Computed values

wurtzite GaN (space group P63mc), Ca on Ga's site next to Mg on Ga's site, charge 0, spin 1, about C1 symmetry, nucleus: Ga with 4 N at 1.93 to 1.95 Å, 5.38 Å from the atom with the most spin by PBEsol on HSE06 geometries (remark: the isotropic part lacks core polarization) => ⁶⁹Ga isotropic hyperfine coupling -25.6 MHz, b(⁶⁹Ga) (axial hf term, A∥ = a + 2b) 1.11 MHz